Relaxed structures from a DFT study of randomly placed B atoms on N sites in TiN (Fm-3m); 12.0 per 100 lattice sites, or 24% of the N sites

They can include metastable forms, forms that only their symmetry keeps from distorting, and reference structures, such as a clean host or a free molecule. Many lattices were held, and may come from another functional. Learned potentials proposed many of the starting structures, and made any amorphous part.

A periodic cell (25 B, 79 N and 104 Ti atoms), relaxed in PBEsol with the lattice free:
208
Lattice="6.405 -8.53 6.3973 -10.6626 -6.3943 -0.0079 4.2625 -6.4032 -10.6621" pbc="T T T"
Ti -2.158 -10.643 -8.553
N -4.299 -14.951 -8.539
Ti -4.276 -12.803 -8.493
B -2.124 -12.797 -8.541
Ti 0.076 -12.797 -8.466
N -4.265 -10.661 -8.526
B 0.01 -10.655 -8.535
Ti 2.154 -10.678 -8.525
N 2.156 -8.558 -8.52
N -2.137 -8.515 -8.546
Ti 0.01 -8.511 -8.499
Ti 4.261 -8.548 -8.521
Ti 2.123 -6.437 -8.491
N 4.264 -6.44 -8.521
Ti -2.132 -17.066 -6.419
N 0.012 -17.091 -6.426
Ti -4.274 -14.934 -6.415
B -2.131 -14.924 -6.422
Ti 0.058 -14.938 -6.392
N 2.172 -14.929 -6.396
N -4.276 -12.784 -6.381
Ti -2.122 -12.753 -6.386
N 0.037 -12.778 -6.386
Ti 2.153 -12.806 -6.395
N 4.274 -12.804 -6.404
Ti 6.394 -12.801 -6.415
N -6.37 -10.687 -6.414
Ti -4.256 -10.662 -6.401
Ti 0.009 -10.653 -6.387
N 2.152 -10.683 -6.399
Ti 4.265 -10.672 -6.401
N 6.388 -10.675 -6.419
N -2.141 -10.644 -6.392
Ti 2.134 -8.557 -6.405
N 4.263 -8.551 -6.412
N -4.246 -8.536 -6.401
Ti -2.128 -8.539 -6.421
N 0.001 -8.524 -6.407
Ti -0.003 -6.405 -6.398
N 2.128 -6.423 -6.382
Ti 4.262 -6.409 -6.4
Ti 2.141 -4.303 -6.38
N 0.014 -19.208 -4.302
Ti 2.137 -19.171 -4.284
N -2.147 -17.065 -4.328
Ti -0.002 -17.101 -4.319
N 2.14 -17.056 -4.286
Ti 4.255 -17.058 -4.287
B 6.403 -17.051 -4.265
N -4.277 -14.921 -4.293
Ti -2.181 -14.91 -4.282
B 0.007 -14.928 -4.254
Ti 2.143 -14.938 -4.265
N 4.258 -14.922 -4.271
Ti 6.373 -14.891 -4.278
B 8.526 -14.938 -4.264
Ti -4.255 -12.79 -4.274
N -2.14 -12.775 -4.268
Ti 0.011 -12.764 -4.306
N 2.157 -12.807 -4.279
Ti 4.267 -12.805 -4.299
N 6.377 -12.787 -4.299
Ti 8.525 -12.775 -4.318
N -4.255 -10.66 -4.282
Ti -2.129 -10.68 -4.257
N 0.004 -10.664 -4.273
Ti 2.125 -10.687 -4.272
N 4.262 -10.695 -4.296
Ti 6.398 -10.667 -4.297
Ti -6.396 -10.638 -4.311
Ti 4.295 -8.57 -4.265
N -6.387 -8.501 -4.255
Ti -4.27 -8.539 -4.27
B -2.139 -8.53 -4.267
Ti 0.006 -8.529 -4.319
B 2.146 -8.537 -4.263
N -4.28 -6.415 -4.284
Ti -2.139 -6.378 -4.26
N -0.009 -6.408 -4.284
B 4.264 -6.405 -4.257
Ti 0.044 -4.309 -4.327
N 2.151 -4.268 -4.259
Ti 2.1 -6.375 -4.245
Ti 0.04 -19.241 -2.155
Ti -2.126 -17.065 -2.233
N 4.259 -12.826 -2.17
N 2.124 -10.679 -2.151
Ti 4.227 -10.675 -2.173
B 6.387 -10.668 -2.156
N -4.283 -8.533 -2.153
N -6.406 -6.369 -2.165
Ti -4.26 -6.399 -2.156
B 0.02 -17.082 -2.145
Ti 2.151 -17.074 -2.139
Ti -4.297 -14.882 -2.131
B -2.126 -14.908 -2.134
Ti 0.078 -14.932 -2.062
N 2.175 -14.934 -2.126
Ti 4.268 -14.935 -2.149
N 6.383 -14.937 -2.12
N -4.281 -12.772 -2.124
Ti -2.178 -12.755 -2.113
B 0.001 -12.79 -2.127
Ti 2.147 -12.801 -2.134
Ti 6.372 -12.834 -2.141
B 8.538 -12.819 -2.149
B -6.392 -10.661 -2.143
Ti -4.25 -10.657 -2.143
N -2.139 -10.652 -2.122
Ti -0.007 -10.667 -2.137
N -8.518 -8.518 -2.125
Ti -6.404 -8.511 -2.132
Ti -2.171 -8.519 -2.083
B -0.001 -8.53 -2.132
Ti 2.164 -8.529 -2.087
N 4.265 -8.539 -2.119
N -2.142 -6.394 -2.121
Ti -0.003 -6.393 -2.133
N 2.13 -6.397 -2.103
Ti 4.254 -6.431 -2.089
Ti -2.18 -4.257 -2.1
B -0.009 -4.258 -2.134
Ti 2.13 -4.266 -2.117
Ti 0.009 -2.078 -2.086
Ti -6.393 -6.397 -0.055
Ti -4.268 -4.266 -0.052
B -2.11 -17.058 -0.015
Ti 0.043 -17.066 0.025
N -4.273 -14.886 0.008
Ti -2.126 -14.892 0.022
N 0.031 -14.913 0.039
Ti 2.145 -14.935 -0.007
N 4.267 -14.949 -0.023
Ti -4.263 -12.795 -0.001
N -2.144 -12.764 0.024
Ti 0.001 -12.782 0.023
N 2.123 -12.819 -0.015
Ti 4.265 -12.835 -0.036
N 6.399 -12.843 -0.027
Ti -6.395 -10.659 0.005
N -4.261 -10.686 -0.007
N -0.025 -10.659 0.01
Ti 2.092 -10.664 -0.049
B 4.252 -10.668 0.004
Ti 6.405 -10.663 -0.005
Ti -2.136 -10.648 -0.002
Ti -8.527 -8.559 -0.009
Ti -4.263 -8.575 -0.041
N -6.409 -8.545 -0.035
N -2.12 -8.538 0.019
Ti 0.005 -8.53 0.017
N 2.136 -8.513 0.019
Ti 4.267 -8.53 0.002
B -8.532 -6.396 -0.008
B -4.248 -6.411 -0.004
Ti -2.104 -6.412 -0.004
N 0.019 -6.401 0.021
Ti 2.139 -6.402 0.008
N 4.269 -6.394 0.025
N -2.108 -4.285 0.015
Ti 0.004 -4.274 0.019
N 2.137 -4.286 0.013
N -6.418 -4.243 -0.029
Ti -2.091 -2.17 -0.005
N 0.019 -2.144 0.027
Ti -0.006 -0.003 -0.001
Ti -4.256 -14.908 2.128
N -2.121 -14.892 2.135
Ti 0.007 -14.914 2.128
N -4.264 -12.788 2.125
Ti -2.142 -12.775 2.134
N -0.027 -12.792 2.149
Ti 2.099 -12.83 2.126
B 4.265 -12.781 2.127
N -6.404 -10.69 2.124
Ti -4.278 -10.671 2.118
N -2.14 -10.668 2.131
Ti -0.012 -10.657 2.132
B 2.123 -10.655 2.122
B 6.417 -10.658 2.146
Ti -6.446 -8.571 2.065
B -4.256 -8.541 2.122
Ti -2.107 -8.54 2.132
N 0.014 -8.519 2.148
Ti 2.138 -8.5 2.135
N 4.271 -8.49 2.133
N -2.08 -6.401 2.144
Ti 0.019 -6.399 2.148
N 2.138 -6.382 2.128
Ti 4.26 -6.4 2.13
Ti 2.149 -4.269 2.119
Ti -2.093 -17.056 2.155
Ti 4.271 -10.593 2.201
N 0.024 -4.273 2.152
Ti -2.128 -14.919 4.247
N 2.107 -12.8 4.245
N 4.269 -6.4 4.237
N -4.258 -14.894 4.251
Ti -4.258 -12.795 4.252
N -2.133 -12.779 4.251
Ti -0.01 -12.764 4.275
Ti -2.132 -10.651 4.26
N -0.016 -10.655 4.257
Ti 2.129 -10.644 4.261
N 4.269 -10.65 4.29
Ti 0.013 -8.535 4.275
N 2.131 -8.506 4.254
Ti 4.259 -8.528 4.259

A periodic cell (25 B, 79 N and 104 Ti atoms), relaxed in PBEsol with the lattice free:
208
Lattice="-10.6644 0.0039 -6.3936 -4.275 8.5366 8.5349 4.2677 8.531 -8.5331" pbc="T T T"
N -6.42 8.527 -12.781
Ti -4.32 8.453 -12.794
N -6.405 6.396 -10.651
Ti -4.262 6.382 -10.653
N -8.514 8.519 -10.657
N 0.045 8.529 -10.657
Ti -6.404 8.527 -10.648
B -4.262 8.527 -10.649
Ti -2.068 8.461 -10.624
N -6.423 10.654 -10.645
Ti -4.314 10.705 -10.609
Ti -8.531 4.271 -8.541
B -6.389 4.273 -8.536
N -8.504 6.401 -8.534
Ti -6.385 6.416 -8.532
N -4.265 6.408 -8.525
Ti -2.13 6.373 -8.541
Ti -8.521 8.531 -8.533
Ti -4.258 8.538 -8.521
N -2.131 8.5 -8.536
Ti 0.001 8.524 -8.544
N 2.124 8.537 -8.543
N -6.393 8.551 -8.517
Ti -2.124 10.626 -8.538
N -8.512 10.676 -8.517
Ti -6.409 10.678 -8.513
N -4.304 10.67 -8.5
Ti -8.551 12.813 -8.521
N -6.413 12.791 -8.505
Ti -8.523 2.164 -6.43
N -6.383 2.15 -6.42
Ti -2.168 4.218 -6.404
Ti -10.643 4.267 -6.405
N -8.528 4.292 -6.407
Ti -6.398 4.276 -6.4
N -4.28 4.268 -6.385
N -10.641 6.372 -6.413
Ti -8.535 6.423 -6.411
N -6.408 6.413 -6.415
Ti -4.283 6.39 -6.393
B -2.13 6.378 -6.405
Ti 0.061 6.39 -6.39
N 2.159 6.393 -6.386
Ti -10.665 8.527 -6.387
N -8.517 8.535 -6.41
Ti -6.404 8.545 -6.402
N -4.315 8.534 -6.392
Ti -2.21 8.529 -6.446
B 0 8.534 -6.401
Ti 2.152 8.522 -6.394
Ti -8.562 10.648 -6.398
N 2.16 10.639 -6.415
N -10.668 10.684 -6.381
N -6.427 10.668 -6.395
Ti -4.292 10.678 -6.381
B -2.14 10.687 -6.4
Ti 0.051 10.68 -6.399
Ti -10.669 12.801 -6.384
N -8.533 12.771 -6.384
Ti -6.417 12.787 -6.383
N -4.313 12.805 -6.389
Ti -8.504 14.899 -6.394
N -6.397 14.902 -6.398
Ti -2.195 12.875 -6.344
Ti -10.65 2.116 -4.262
B -8.518 2.12 -4.263
Ti -6.333 2.173 -4.332
N -4.221 2.167 -4.267
N -10.632 4.233 -4.291
N -2.135 4.235 -4.257
Ti -8.516 4.254 -4.271
N -6.375 4.298 -4.289
Ti -4.247 4.286 -4.267
Ti -10.607 6.344 -4.319
Ti -2.117 6.344 -4.269
N -8.504 6.389 -4.304
Ti -6.397 6.417 -4.292
N -4.282 6.394 -4.272
N 0.04 6.375 -4.255
Ti 2.13 6.381 -4.259
B -10.672 8.53 -4.256
Ti -8.517 8.546 -4.295
N -6.392 8.548 -4.283
B -2.132 8.534 -4.255
Ti 0.039 8.531 -4.255
Ti -10.676 10.677 -4.261
N -8.534 10.683 -4.291
Ti -6.412 10.657 -4.269
N -4.304 10.67 -4.258
Ti -2.129 10.719 -4.261
N 0.019 10.688 -4.254
Ti 2.12 10.666 -4.257
N -10.656 12.808 -4.267
Ti -8.544 12.795 -4.256
N -6.42 12.777 -4.263
Ti -4.292 12.794 -4.253
Ti -6.452 14.901 -4.258
B -4.282 14.937 -4.256
Ti 0.006 4.259 -4.25
Ti -4.259 8.526 -4.247
N -2.16 12.836 -4.226
Ti -0.042 12.814 -4.231
Ti -10.678 14.937 -4.237
N -8.559 14.883 -4.248
Ti -6.385 4.255 -2.173
N -4.241 4.256 -2.158
Ti -8.557 10.692 -2.171
B -6.397 2.112 -2.146
Ti -4.246 2.127 -2.131
N -2.11 2.114 -2.134
Ti 0.009 2.119 -2.139
Ti -10.65 4.238 -2.129
Ti -2.127 4.235 -2.135
N 0.005 4.231 -2.121
N -8.541 4.269 -2.127
B -10.687 6.402 -2.134
Ti -8.55 6.361 -2.134
B -6.407 6.414 -2.133
Ti -4.272 6.406 -2.129
B -2.124 6.388 -2.123
Ti 0.057 6.354 -2.138
B -8.547 8.537 -2.133
Ti -2.199 8.546 -2.061
B -0.003 8.535 -2.122
Ti -10.732 8.595 -2.078
Ti -6.389 8.585 -2.131
N -4.292 8.553 -2.112
N -10.702 10.702 -2.139
N -6.406 10.696 -2.138
Ti -4.287 10.682 -2.128
B -2.137 10.693 -2.113
Ti 0.043 10.711 -2.124
N -12.798 12.808 -2.128
Ti -10.672 12.809 -2.146
N -8.534 12.807 -2.146
Ti -6.41 12.794 -2.141
N -4.283 12.805 -2.131
Ti -2.138 12.832 -2.109
N -0.005 12.828 -2.114
N -6.404 14.894 -2.117
Ti -4.267 14.926 -2.111
N -2.143 14.95 -2.118
Ti -0.012 14.955 -2.13
Ti -0.032 0.036 -0.002
N -4.232 2.127 -0.021
Ti -2.141 2.122 -0.014
N -0.014 2.153 -0.013
N -2.102 4.241 -0.029
Ti -8.539 4.268 0.013
B -6.399 4.274 0.003
Ti -4.236 4.284 -0.04
N -12.813 6.406 0.025
Ti -10.683 6.395 0.012
N -8.556 6.386 0.018
Ti -6.408 6.433 0.045
N -4.268 6.428 0.006
Ti -2.122 6.401 0.018
Ti -12.819 8.544 0.011
N -10.69 8.522 0.018
Ti -8.545 8.505 0.024
Ti -4.274 8.536 0.003
N -6.39 8.556 0.028
N -2.164 8.552 0.027
Ti -10.71 10.647 0.002
N -12.829 10.68 -0.013
B -8.543 10.672 -0.008
Ti -6.4 10.683 0
N -4.267 10.664 0.009
Ti -2.121 10.678 0.03
Ti -8.5 12.832 -0.005
N -6.389 12.793 -0.02
Ti -4.266 12.803 -0.012
N -2.136 12.806 0.011
N -4.269 14.926 -0.004
Ti -2.15 14.941 0.007
B -0.01 14.938 0.009
Ti -2.081 4.217 2.075
B -4.268 4.286 2.131
Ti -8.566 6.407 2.131
Ti -4.303 6.442 2.127
B -2.131 6.402 2.144
B -12.812 8.537 2.137
Ti -10.64 8.537 2.112
N -8.519 8.541 2.138
Ti -6.421 8.551 2.143
N -4.305 8.554 2.14
Ti -2.183 8.574 2.133
Ti -8.54 10.667 2.133
N -6.407 10.652 2.137
Ti -4.277 10.667 2.136
N -2.145 10.688 2.145
B -4.272 12.794 2.135
Ti -2.12 12.809 2.14
N -6.427 6.452 2.161
B -2.143 4.277 4.266
Ti -6.406 6.432 4.292
N -4.299 6.44 4.282
Ti -2.195 6.46 4.321
B -10.675 8.532 4.27
Ti -8.511 8.575 4.267
N -6.392 8.555 4.272
Ti -4.277 8.556 4.275
N -2.185 8.583 4.281
Ti -6.39 10.669 4.273
N -4.273 10.668 4.276
Ti -2.159 10.69 4.266
Ti -6.405 8.534 6.405
N -4.289 8.549 6.39

A periodic cell (25 B, 79 N and 104 Ti atoms), relaxed in PBEsol with the lattice free:
208
Lattice="-0.0043 -8.5308 8.5322 -4.2633 8.5247 8.5282 -12.8056 -2.1387 -2.1325" pbc="T T T"
Ti -12.803 -2.145 -2.117
Ti -12.799 -4.268 0.007
N -12.793 -2.151 0.006
Ti -10.675 -2.146 0.018
N -8.561 -2.143 0.007
Ti -6.405 -2.101 -0.026
Ti -12.807 -0.022 0.022
N -10.679 -0.032 0.011
Ti -8.559 -0.018 0.006
Ti -4.276 -0.004 0.002
N -2.125 -0.019 0.023
N -12.811 -4.262 2.126
N -8.561 -4.252 2.13
Ti -10.673 -4.247 2.116
Ti -4.241 -2.171 2.134
Ti -12.8 -2.144 2.124
N -10.684 -2.124 2.127
Ti -8.543 -2.13 2.144
B -6.404 -2.135 2.136
N -2.112 -2.142 2.136
N -12.794 -0.027 2.145
Ti -10.682 -0.006 2.136
N -8.579 -0.005 2.132
Ti -6.464 0.042 2.078
B -4.273 -0.007 2.14
Ti -2.118 -0.012 2.145
B -14.927 2.12 2.137
Ti -12.778 2.112 2.137
N -10.666 2.109 2.148
Ti -8.541 2.116 2.147
N -2.136 2.102 2.144
Ti -12.799 -4.269 4.239
N -10.69 -4.258 4.248
N -12.8 -2.141 4.245
Ti -10.689 -2.136 4.241
Ti -6.396 2.115 4.222
N -4.242 2.125 4.248
N -12.809 -6.391 4.253
Ti -10.686 -6.387 4.277
N -8.557 -6.366 4.269
Ti -8.571 -4.265 4.261
B -6.409 -4.269 4.277
Ti -4.249 -4.263 4.277
Ti -0.014 -4.259 4.265
N -2.128 -4.244 4.254
N -8.563 -2.139 4.271
Ti -6.397 -2.13 4.311
N -4.235 -2.143 4.274
Ti -2.127 -2.132 4.252
N -14.914 -0.025 4.252
Ti -12.807 -0.021 4.252
N -10.685 -0.013 4.258
Ti -8.553 -0.014 4.257
B -6.4 -0.008 4.265
Ti -4.224 -0.004 4.308
N -2.105 -0.022 4.269
Ti -14.931 2.121 4.268
N -12.79 2.108 4.265
Ti -10.679 2.104 4.258
N -8.566 2.119 4.254
Ti -2.117 2.097 4.264
Ti -12.816 4.237 4.27
N -10.68 4.223 4.269
Ti -8.555 4.248 4.268
N -14.95 4.269 4.285
B -6.408 4.26 4.271
Ti -4.263 4.264 4.274
B -12.818 -8.533 6.404
Ti -10.679 -8.52 6.412
N -8.566 -8.532 6.427
Ti -6.453 -8.526 6.428
Ti -12.769 -6.368 6.391
N -10.663 -6.4 6.393
Ti -8.539 -6.387 6.387
N -6.412 -6.388 6.406
Ti -4.275 -6.374 6.399
N -2.142 -6.383 6.393
Ti -0.013 -6.383 6.402
N -12.768 -4.257 6.352
Ti -10.663 -4.27 6.374
N -8.538 -4.258 6.386
Ti -6.405 -4.274 6.415
N -4.267 -4.26 6.395
Ti -2.13 -4.265 6.387
N -6.404 -2.155 6.421
N -14.915 -2.135 6.369
Ti -12.78 -2.139 6.373
N -10.654 -2.134 6.371
Ti -8.54 -2.144 6.374
Ti -4.257 -2.135 6.386
N -2.118 -2.126 6.36
Ti -14.891 -0.047 6.387
N -12.775 -0.011 6.365
Ti -10.666 -0.015 6.381
N -8.552 -0.032 6.374
Ti -6.39 -0.035 6.432
N -4.233 -0.014 6.406
Ti -2.105 0.001 6.385
B -14.938 2.129 6.396
Ti -12.792 2.128 6.388
N -10.677 2.11 6.369
Ti -8.554 2.113 6.363
B -6.394 2.129 6.397
Ti -4.227 2.139 6.353
Ti -14.943 4.28 6.411
N -12.805 4.261 6.401
Ti -10.672 4.26 6.393
N -8.547 4.26 6.387
Ti -6.399 4.283 6.447
N -4.261 4.287 6.401
N -14.937 6.401 6.415
Ti -12.803 6.387 6.41
N -10.671 6.374 6.392
Ti -8.537 6.373 6.394
N -6.387 6.4 6.423
Ti -4.264 6.393 6.407
N -6.427 -8.518 8.519
Ti -10.709 -6.454 8.542
N -12.805 -6.44 8.545
B -8.547 -6.398 8.533
Ti -6.403 -6.397 8.52
N -4.288 -6.41 8.532
Ti -2.172 -6.439 8.529
Ti -12.808 -4.341 8.529
B -10.664 -4.282 8.526
N -6.405 -4.27 8.532
Ti -4.295 -4.307 8.533
B -2.13 -4.269 8.521
Ti -8.51 -4.242 8.531
B -12.802 -2.156 8.514
Ti -14.965 -2.115 8.529
Ti -10.641 -2.119 8.527
N -8.52 -2.145 8.509
Ti -6.392 -2.136 8.548
B -4.249 -2.144 8.538
Ti -2.063 -2.085 8.475
N -14.952 -0.003 8.527
Ti -12.824 0.02 8.489
N -10.669 -0.013 8.48
Ti -8.521 -0.039 8.48
N -6.386 -0.025 8.53
Ti -4.251 -0.003 8.525
Ti -14.948 2.135 8.529
N -12.812 2.141 8.512
Ti -10.701 2.089 8.518
B -8.542 2.129 8.527
B -4.25 2.141 8.526
N -14.946 4.274 8.526
Ti -12.83 4.256 8.527
B -10.674 4.258 8.517
Ti -8.504 4.293 8.525
Ti -4.299 4.307 8.529
N -8.513 6.399 8.52
Ti -6.395 6.404 8.541
N -4.271 6.408 8.534
Ti -6.398 2.129 8.577
N -6.399 4.298 8.559
N -6.412 -6.376 10.642
Ti -10.681 -0.018 10.592
B -8.526 -0.008 10.647
Ti -6.364 0.002 10.626
Ti -4.269 -6.39 10.671
N -12.793 -4.306 10.687
Ti -10.672 -4.287 10.669
N -8.539 -4.279 10.674
Ti -6.404 -4.268 10.652
N -4.289 -4.277 10.67
Ti -2.139 -4.33 10.657
Ti -14.944 -4.236 10.699
Ti -12.797 -2.204 10.658
N -10.652 -2.174 10.656
Ti -8.546 -2.158 10.669
N -14.957 -2.14 10.682
N -6.409 -2.148 10.663
Ti -4.294 -2.135 10.72
B -2.144 -2.145 10.66
Ti -14.972 -0.044 10.667
B -12.819 -0.012 10.661
N -4.265 0.012 10.675
B -14.939 2.125 10.661
N -10.667 2.121 10.657
Ti -4.254 2.146 10.677
Ti -12.767 2.159 10.654
Ti -8.539 2.169 10.701
N -6.387 2.153 10.69
Ti -10.667 4.222 10.652
N -8.499 4.259 10.674
Ti -6.389 4.266 10.662
N -4.278 4.273 10.67
Ti -10.636 -2.182 12.786
N -8.533 -2.173 12.799
Ti -14.952 -2.135 12.81
B -12.81 -2.145 12.808
Ti -6.406 -2.134 12.809
N -4.275 -2.126 12.833
N -14.973 -0.003 12.813
B -10.694 -0.019 12.788
Ti -8.547 -0.006 12.791
B -6.401 0.003 12.801
Ti -4.261 -0.003 12.806
Ti -12.872 0.05 12.846
Ti -10.676 2.112 12.796
Ti -6.404 2.148 12.804
N -4.285 2.137 12.801
N -8.53 2.155 12.811
B -8.54 -0.007 14.931
N -4.26 -0.008 14.943
Ti -6.37 0.008 14.976
